1. SiC (F-43m, cubic), Be_Si substitutional defect in the Si core of a pure-edge Lomer dislocation, Burgers vector 1/2⟨110⟩, line along ⟨110⟩, glide plane (001), core structure: 5/7 ring, one defect per 12.3 Å of line: HSE06 on r2SCAN geometries (remark: the same calculation in r2SCAN missed its lab check in Si; may be much too strong, as the cell's other dislocations add to the shear; the crystal between the cell's cores is strongly sheared) binding energy to the dislocation (positive = attractive) for a mid-gap Fermi level, charge state 0 at the core and -1 in the bulk 1.63 eV, segregation energy to the dislocation for charge state 0, sign chosen so that positive means attraction 2.50 eV, segregation energy to the dislocation for charge state -1, sign chosen so that positive means attraction 1.49 eV, segregation energy to the dislocation for charge state -2, sign chosen so that positive means attraction 0.86 eV
2. InP (F-43m, cubic), In-site Cu at the 90° P-core Shockley partial, Burgers vector 1/6⟨112⟩, line along ⟨110⟩, glide plane (111), core structure: glide set, with the double-period reconstruction, one defect per 16.7 Å of line: r²SCAN (remark: this method missed its lab check in Si; includes the potential of a charged line, which depends on the cell) binding energy to the dislocation (positive = attractive) at a Fermi level 0.49 eV above the VBM 0.86 eV, binding energy to the dislocation (positive = attractive) at a Fermi level 1.03 eV above the VBM 0.88 eV
3. Si (Fd-3m, cubic), Pd_Si at the 90° Shockley partial, Burgers vector 1/6⟨112⟩, line along ⟨110⟩, glide plane (111), core structure: glide set, with the double-period reconstruction, one defect per 15.4 Å of line: HSE06 on r2SCAN geometries (remark: the same calculation in r2SCAN missed its lab check) binding energy to the dislocation (positive = attractive) at a Fermi level 0.09 eV above the VBM 1.05 eV, binding energy to the dislocation (positive = attractive) at a Fermi level 0.97 eV above the VBM 1.40 eV
4. GaAs (F-43m, cubic), substitutional Fe on the Ga site at the As-core undissociated 60° dislocation, Burgers vector 1/2⟨110⟩, line along ⟨110⟩, glide plane (111), core structure: glide set, with a 5/7 ring and a single period, one defect per 16.0 Å of line: r²SCAN (remark: this method missed its lab check in Si; includes the potential of a charged line, which depends on the cell) segregation energy to the dislocation for charge state -1, sign chosen so that positive means attraction 0.33 eV